## InSb [Cmcm], +2% equibiaxial strain in (100)
PBEsol results
average DOS within approximately ±0.4 eV of the Fermi level: 0.391 states/eV per atom
average in-plane normal stress (+ tensile, − compressive): 2.008 GPa

## Sc2FeZn4Ge2 [I4/mmm], NM calculation
PBEsol results
average DOS within approximately ±0.4 eV of the Fermi level: 0.704 states/eV per atom
total energy with respect to the ferromagnetically initialised solution: 337.0 meV per Fe atom

## Ru2Ir9Co [P4/mmm], -1.2% biaxial strain in the (001) plane
PBEsol results
average DOS within approximately ±0.4 eV of the Fermi level: 0.966 states/eV per atom
spin polarization around the Fermi energy: -0.97 %
ΔE vs. the undeformed cell: 8.808 meV/atom
average in-plane normal stress (+ tensile, − compressive): -8.580 GPa

## Sr3Cu2Fe2O5S2 [I4/mmm], -1% equibiaxial strain in (001)
PBEsol results
average DOS within approximately ±0.4 eV of the Fermi level: 0.334 states/eV per atom
spin polarization around the Fermi energy: -30.32 %
largest atomic spin magnetic moment: 2.967 μ_B
ΔE vs. the undeformed cell: 1.723 meV/atom
average in-plane normal stress (+ tensile, − compressive): -2.204 GPa

## AgMnBi [P4/nmm]
PBEsol results
average DOS within approximately ±0.4 eV of the Fermi level: 0.507 states/eV per atom
maximum zone-centre phonon frequency ω_max of the modelled cell: 198.7 cm-1
largest atomic spin magnetic moment: 3.689 μ_B

## Co6NiTa2Ti2 [P3m1]
BEEF-vdW results
average DOS within approximately ±0.4 eV of the Fermi level: 0.971 states/eV per atom

## Mn2Ga3 [P4/m], spins alternating (001) planes
r2SCAN results
average DOS within approximately ±0.4 eV of the Fermi level: 0.351 states/eV per atom
largest atomic spin magnetic moment: 3.436 μ_B
ΔE vs. FM start: -80.99 meV per Mn atom

## IrSn4 [P3121]
PBEsol results
average DOS within approximately ±0.4 eV of the Fermi level: 0.286 states/eV per atom
isotropic shear modulus μ (Hill approximation): 43.57 GPa
Young's modulus E in the Hill approximation: 112.8 GPa
elastic stiffness constant C11: 139.7 GPa
elastic stiffness constant C12: 64.87 GPa
elastic stiffness constant C13: 61.69 GPa